Calculated properties

compound & space group & system & functional & remark & A$_{iso}$(¹⁷⁷Hf) [MHz] & dipolar ¹⁷⁷Hf hyperfine coupling constant T (A∥ = a$_{iso}$ + 2T) [MHz] \\
\hline
ferroelectric orthorhombic hafnium(IV) oxide & - & ($\mathrm{F_{O}}$–$\mathrm{Ti_{Hf}}$) defect complex, charge 0, spin 1/2, on the O site with 3 Hf at a mean 2.10 Å, about C1 symmetry, nucleus: Hf with 7 O at 2.04 to 2.24 Å, 3.9 Å from the atom with the most spin & PBEsol on HSE06 geometries & hardly checked against measurements for such a metal; the electron may be partly the host's own; the isotropic part lacks core polarization & 5.45 & 0.36 \\
HfZrO$_{4}$ (hafnium zirconate) & Pc, #7 & ($\mathrm{Al_{Hf}}$–$\mathrm{Y_{Zr}}$) defect complex, polar orthorhombic phase, Hf and Zr in alternate (001) planes, charge -1, spin 1/2, about C1 symmetry, nucleus: Hf with 7 O at 2.03 to 2.28 Å, 4.63 Å from the atom with the most spin & r2SCAN on HSE06 geometries & this charge is never the stable one; the isotropic part lacks core polarization & 3.45 & 0.82 \\